Computed values

With rMS-RPBEl, we obtain for rhombohedral BaZnS2 [R-3m] a directionally averaged hole effective mass (harmonic mean) of 1.043 m_0.

Calculations on orthorhombic InTlAl3Sb5 [Imm2] with TM yield a directionally averaged hole effective mass (harmonic mean) of 0.090 m_0.

Calculations on tetragonal In4Ga3AlAs8 [P-4m2] with AK13 yield a directionally averaged hole effective mass (harmonic mean) of 0.169 m_0.

With r2SCAN+rVV10, we obtain for Ca2PbI6 [C2/m] a directionally averaged hole effective mass (harmonic mean) of 1.024 m_0.